Simulation summary

Compound; Space group; Theory; Remark; E_f [eV/atom]
Rb5H4Cl; #139; DFT-LDA; doubtful: it includes the strain energy of another functional's geometry; -0.55